1. Ca2TiPbO6 in No. 225: MACE-MPA-0 (machine-learned potential) formation enthalpy -2.41 eV atom⁻¹